Computed values

Formula	Case	Functional	Remark	Result
a 5-layer stack of H-MoTe2 in AbA BcB AbA BcB CaC stacking	sites lettered from the bottom, anions in capitals	DFT (LDA)	not checked against measurements; the LDA lacks long-range dispersion	interlayer binding energy (per interface) 13.63 meV/Å²
bilayer H-WTe2 at 0° twist with one layer sliding from the AbA BcB to the AbA CaC configuration	sites labeled bottom to top, uppercase for anions and lowercase for cations	DFT (LDA)	not checked against measurements; the LDA lacks long-range dispersion	interlayer binding energy 13.40 meV/Å²
an antiparallel bilayer of CdI2-type ZnCl2 sliding from AbC AcB to AbC BaC stacking	sites lettered from the bottom, anions in capitals	rev-vdW-DF2	not checked against measurements; this method probably binds layers somewhat too strongly	interlayer binding energy 13.09 meV/Å²; sliding barrier 9.53 meV per unit cell; sliding barrier per area 0.874 meV/Å²
ZrSSe (Se-Zr-S from the bottom) on SnS2 bilayer as its top layer slides from the AbC AbC into the AbC BcA stacking	stacking listed bottom to top, anions in uppercase, layers strained to a common in-plane lattice constant	optB86b-vdW	not checked against measurements; sensitive to the choice of valence shells	interlayer binding energy (in AbC AbC stacking) 21.88 meV/Å²; sliding barrier (out of AbC AbC stacking) 28.02 meV per unit cell; sliding barrier per area (out of AbC AbC stacking) 2.378 meV/Å²; sliding barrier (out of AbC BcA stacking) 8.33 meV per unit cell; peak interlayer shear stress (out of AbC AbC stacking) 489 MPa
a 3-layer stack of InSe in AbbA CaaC AbbA stacking	sites lettered from the bottom, anions in capitals	optB86b-vdW	not checked against measurements; sensitive to the choice of valence shells	interlayer binding energy (per interface) 18.83 meV/Å²
a 3-layer stack of MoSi2N4 in AbBcBbA BaAcAaB AbBcBbA stacking	sites lettered from the bottom, anions in capitals	rev-vdW-DF2	not checked against measurements; this method probably binds layers somewhat too strongly	interlayer binding energy (per interface) 25.44 meV/Å²
a bilayer of BiTeI (I-Bi-Te from the bottom) on BiTeI (Te-Bi-I from the bottom) sliding from AbC AbC to AbC BcA stacking	sites lettered from the bottom, anions in capitals	DFT (LDA)	not checked against measurements; the LDA lacks long-range dispersion	interlayer binding energy (in AbC AbC stacking) 9.69 meV/Å²
SnSSe over SnS2 (S, Sn and Se planes from the bottom up) under AbC AcB-to-AbC BaC sliding	stacking listed bottom to top, anions in uppercase, layers strained to a common in-plane lattice constant	rev-vdW-DF2	not checked against measurements; sensitive to the choice of valence shells	interlayer binding energy (in AbC BaC stacking) 17.32 meV/Å²; sliding barrier (out of AbC BaC stacking) 23.22 meV per unit cell; sliding barrier per area (out of AbC BaC stacking) 1.942 meV/Å²; sliding barrier (out of AbC AcB stacking) 18.47 meV per unit cell; peak interlayer shear stress (out of AbC BaC stacking) 442 MPa